Calculated properties

Lu2NO [Fd-3m] by BEEF-vdW => calculated band-gap energy 0.0 eV
Co1 Ni1 Zr2 [Amm2], uniaxial strain ε = -3% along [001] by HSE06 => calculated band-gap energy 0.0 eV
Zr2HfS2Se4 [P3m1], +1.5% biaxial strain in the (0001) plane, other dimensions held by PBEsol0 => calculated band-gap energy 1.8 eV
MoTlOCl4 [C2], +2% uniaxial strain along [001] by r2SCAN50 => calculated band-gap energy 4.5 eV
ordered Ba$_{0.25}$Sr$_{0.5}$Ca$_{0.25}$Te [P2/m] by HSE06 => calculated band-gap energy 2.3 eV
Cd3 V1 [Pm-3m], same cell size and shape as NbCd$_3$ by HSE06 => calculated band-gap energy 0.0 eV
Fe2Ni2OsIr7 [Cmm2] by HISS => calculated band-gap energy 0.0 eV
Ba1 Ca1 Cl1 P1 [R3m] by r2SCANh => calculated band-gap energy 2.1 eV